| Compound | Symmetry | System | Method | Remark | Result |
|---|---|---|---|---|---|
| amorphous Ga-Zn-O with Ga:Zn = 1:1 | - | O atom (neighbours Ga at 1.84 Å (which has 4 O), Ga at 1.93 Å (5 O), Zn at 2.02 Å (4 O); 2.47 Å from the defect) at an O vacancy with one H 2.4 Å away (charge -1; as H on metal; the missing O was bonded to 1 Ga and 2 Zn; the metals nearest to the vacant site are Ga at 1.4 Å, Zn at 1.6 Å, Zn at 1.7 Å, Ga at 3.3 Å and Ga at 3.4 Å) | r2SCAN | not checked against measurements; a learned potential made the glass; metals trap two of the electrons; without the cell's charged background, about 0.2 eV higher per unit of positive charge; with the core hole its sign may differ | initial-state ΔBE(O 1s) vs. the O mean in the defect-free film -0.72 eV; initial-state O 1s core-level binding energy shift relative to the same atom in the defect-free structure -1.04 eV |
| a single Co adatom on graphene under 3% of biaxial tension | - | - | PBEsol | the same calculation in r2SCAN+rVV10 missed its lab check on barriers | lowest-barrier direction's hop activation energy 0.740 eV |
| EtOH adsorbed on bare 4H-SiC(11-20) | - | 0.93 intact molecules per nm² | rev-vdW-DF2//r2SCAN+rVV10 | the same calculation in r2SCAN+rVV10 missed its lab check; at best metastable, as a reacted form is lower in r2SCAN+rVV10 | adsorbate binding energy E_b (more negative = stronger binding) -1.69 eV |
| reaction AlF₃* → AlF₂* + F* on Al-terminated D023-ZrAl₃(110) | - | - | harmonic transition-state theory on rev-vdW-DF2 | this method missed its lab check on barriers | log10 k_f(200 °C) in s⁻¹ 7.6; log10 k_f(300 °C) in s⁻¹ 8.6; log10 k_f(400 °C) in s⁻¹ 9.3; lg(k_rev/s⁻¹) at 300 °C, site-normalised, unit coverages 10.6; log10 of the probability of reaction per surface impingement from the gas at 300 °C 0.0 |
| alpha-quartz GeO₂ | No. 152 | point defect S_{O}, charge state +1, total spin 1/2, approximate point group C1 | PBEsol on HSE06 geometries | a lower, rearranged state exists | net spin magnetization summed over all Ge sites 0.00 electrons; net spin magnetization summed over all O sites 0.30 electrons; net spin magnetization summed over all S sites 0.70 electrons |
| Hf₀.₅Zr₀.₅O₂/SiO₂/Si(001) | - | Hf atom (bonded to 5 O at 1.91 to 2.21 Å and 1 H at 2.35 Å; bonded to the added H; 2.9 Å into the amorphous Hf0.5Zr0.5O2 from the SiO2/Hf0.5Zr0.5O2 interface nearest the channel's lower face) at interstitial H (charge -1; 4.7 Å into the amorphous Hf0.5Zr0.5O2 from the SiO2/Hf0.5Zr0.5O2 interface nearest the channel's lower face) in a stack | PBEsol ΔSCF on HSE06 geometries | atoms' shifts narrowly missed their lab check; one small model of the interface; a final state kept from drawing electrons into an empty level; the frozen core made Hf's shifts 21% too large in test molecules | core-level shift (CLS) of Hf 4f from its mean binding energy inside the pristine (defect-free) amorphous Hf₀.₅Zr₀.₅O₂ -0.07 eV; initial-state component of the Hf 4f binding-energy shift, referenced to the average peak position inside the pristine a-Hf₀.₅Zr₀.₅O₂ -0.15 eV; Hf 4f final-state shift, referenced to the mean peak position in the interior of the pristine amorphous Hf₀.₅Zr₀.₅O₂ 0.08 eV |
| magnesium oxide (MgO) | No. 225 | F_{O}–B_{Mg} complex, charge +2, Cs symmetry, local vibrational mode: the 3rd highest of 4, mostly of atoms other than the defect's B and F | r2SCAN | its lab check passed, but had no case like this | harmonic vibrational frequency shift on substituting ¹⁰B for the defect's ¹¹B 2.2 cm^-1 |
| amorphous In-Zn-O with In:Zn = 5:1 | - | O atom (bonded to 4 In; 2.79 Å from the defect) at an O vacancy holding two H (charge 0; as two H on metals; the missing O was bonded to 2 In and 1 Zn; nearest metals Zn at 1.9 Å, In at 2.2 Å, In at 2.4 Å, Zn at 3.2 Å and In at 3.4 Å) | r2SCAN | not checked against measurements; a learned potential made the glass; the structure isn't a minimum in HSE06; with the core hole its sign may differ | initial-state ΔBE(O 1s) vs. the O mean in the defect-free film 0.20 eV; initial-state O 1s core-level binding energy shift relative to the same atom in the defect-free structure 0.18 eV |